Within r²SCAN+rVV10, LaCuBi2 (space group P4/nmm) is found to have a max. eigenvalue of the ω$_{p}$ tensor of 5.93 eV and an ω$_{p}$,mid/ω$_{p}$,min of 2.7.

Within DFT (PBE), SrMg$_{2}$Ag (space group Cmcm) (wavelength: 300, thickness: 10) is found to have a plasma energy (minimum over polarisation directions) of 3.73 eV, a reflectance (300 nm) of 58 %, a quasi-static Q$_{LSPR}$ (−ε$_{1}$/ε$_{2}$) at 300 nm of 1.39, a L* of 89, an a* of -3 and a CIE 1976 colour parameter b* of -4.

Na$_{2}$LiF$_{3}$ (space group C2/m) was studied in DFT (PBEsol), where its theoretical band gap equals 6.72 eV.

Within DFT (PBEsol), zirconium sulfocarbide MAX phase is found to have an electrical resistivity of a square nanowire 8 nm wide at 300 K of 35.9 μΩ·cm.

Within r²SCAN+rVV10, NaAlSiSe$_{4}$ (space group I222) is found to have a net spin moment of 0.00 μ_B/atom.

Within r²SCAN+D4, Sb$_{2}$PoTe$_{2}$ (space group P$\bar{3}$m1) is found to have a formation energy from the elements of -0.07 eV per atom.

Within DFT (r2SCAN), silver tetrabromomercurate(II) (space group P$\bar{4}$2m) is found to have a net spin moment of 0.00 μ_B/atom.

Ti2O3F (space group Pnnm) was studied in r²SCAN+rVV10, where its energy width ΔE of the transparent range above the lowest plasmon resonance equals 1.85 eV, its spectral width of the hyperbolic region equals 1.09 eV, its C* value in CIELAB colour space equals 42, its L* equals 58, its a* equals 23 and its CIE 1976 colour parameter b* equals 35.

Within r²SCAN+rVV10, Gd2SnS5 (space group Pbam) is found to have a largest atom-resolved magnetic moment of 6.98 Bohr magnetons, a magnetization of 0.00 T and a magnetic energy difference ΔE = E$_{other}$ − E$_{FM}$ (lowest-energy other order) of -5 meV per magnetic atom.

SrSn$_{2}$Cl$_{6}$ (space group P2$_{1}$2$_{1}$2$_{1}$) was studied in r²SCAN+rVV10, where its energy relative to competing phases equals 9 meV per atom.

double perovskite Cs2AgAsCl6 (space group Fm-3m) was studied in hybrid DFT (HSE06), where its theoretical E$_{g}$^dir equals 3.23 eV.

PrB2C2 (space group P4/mbm) was studied in PBEsol, Reuss's bound at 300 K, where its PBEsol Reuss bulk modulus K$_{R}$ at 300 K equals 153 GPa.

Cs$_{2}$Sb$_{2}$B$_{2}$O$_{7}$ (space group P$\bar{3}$m1) was studied in r²SCAN+rVV10, where its formation energy from the elements equals -2.06 eV per atom.

Y5Ge3 (space group P63/mcm) was studied in DFT (PBE), where its volume per atom equals 25.3 Å^3/atom.

Within isotropic Eliashberg theory in PBEsol, TbSc$_{4}$S$_{5}$ (space group R$\bar{3}$m) is found to have a superconducting transition temperature from isotropic Eliashberg theory of 5.2 K.

Within DFT (r2SCAN), Th$_{2}$MoC$_{2}$ (space group I4/mmm) is found to have a crystal density of 10.18 g/cm3, an energy relative to competing phases of 134 meV per atom, a crystal binding energy relative to isolated atoms of 6.77 eV per atom and a density of states at the Fermi energy of 0.45 per eV per atom.

Within DFT (PBEsol), V$_{5}$NiGe$_{2}$ (space group I4/mcm) is found to have a net spin moment of 0.00 μ_B/atom.

ferroelectric monobasic potassium phosphate was studied in r²SCAN+rVV10, where its stabilisation energy of the polar phase relative to the non-polar reference equals 8.5 meV per atom and its barrier height ΔE for switching the polarization from +P to −P equals 8.5 meV per atom.

Within DFT (PBEsol), PbBeGeO$_{4}$ (space group I$\bar{4}$) is found to have a formation energy from the elements of -1.87 eV per atom.

Within DFT (r2SCAN), Ca2RhH6 (space group P-3m1) is found to have a crystal density of 3.39 g/cm3, an energy relative to competing phases of 85 meV per atom, a crystal binding energy relative to isolated atoms of 3.19 eV per atom and a density of states at the Fermi energy of 0.22 per eV per atom.

Within DFT (r2SCAN), 211 MAX phase chromium aluminium carbide is found to have a crystal density of 5.27 g/cm3, an energy relative to competing phases of -14 meV per atom, a crystal binding energy relative to isolated atoms of 4.68 eV per atom and a density of states at the Fermi energy of 0.44 per eV per atom. When it is measured, the density is 5.1 g/cm³.

LiAuIn4 (space group I422) was studied in DFT (r2SCAN), where its formation energy from the elements equals -0.22 eV per atom.

orthorhombic InS (space group Pnnm) was studied in r²SCAN+rVV10, where its net spin moment equals 0.00 μ_B/atom.

Within DFT (r2SCAN), eta-TiNi$_{3}$ (space group P6$_{3}$/mmc) is found to have a theoretical band gap of 0.00 eV.

thorium tritelluride (space group Cmcm) was studied in optB88-vdW, where its formation energy from the elements equals -0.96 eV per atom.

α-aluminum(III) oxide (space group R$\bar{3}$c) was studied in DFT (r2SCAN), where its clamped-ion dielectric permittivity ε(∞) equals 3.06, its lowest optical phonon frequency at Γ equals 306 1/cm, its maximum zone-center phonon frequency with LO-TO splitting equals 906 1/cm and its average frequency ω$_{avg}$ of the polar lattice vibrations equals 461 1/cm. Measurements on it find an electronic permittivity of 3.1 (single crystal, 300 K).

Within r²SCAN+rVV10, Li$_{2}$Mg$_{4}$Hf$_{9}$N$_{14}$ (space group R$\bar{3}$m) is found to have a solar-weighted absorptance of a planar surface of 65 %, a quasi-static Q$_{LSPR}$ (−ε$_{1}$/ε$_{2}$) at 633 nm of 0.00, a reflectance (633 nm) of 40 %, a visible light transmittance of a film 10 nm thick of 48 %, a polarization-dependent reflectance difference (633 nm) of 6 points and an ω$_{p}$,mid/ω$_{p}$,max (principal values) of 1.

La$_{3}$PbH (space group Pm$\bar{3}$m) was studied in anisotropic Eliashberg theory in PBEsol, where its anisotropic Eliashberg T$_{c}$ equals 13.1 K.

LiSrSb (space group Pnma) was studied in r²SCAN, of the electrons alone, at long wavelengths, where its real part of the refractive index equals 2.920 and its birefringence magnitude equals 0.049.

Within r²SCAN+rVV10 with independent particles and G0W0's gap, aluminum oxide iodide (space group Pca2$_{1}$) (gap: G0W0, wavelength: 230, thickness: 500) is found to have an electronic contribution to the relative permittivity at the independent-particle level of 3.35.

Within optB86b-vdW, cadmium hydroxide fluoride (space group Pmn2$_{1}$) is found to have a theoretical band gap of 1.89 eV.

ScCoAl$_{4}$Si (space group P4/mmm) was studied in DFT (PBEsol), where its crystal density equals 3.71 g/cm3 and its density of states at the Fermi energy equals 0.30 per eV per atom.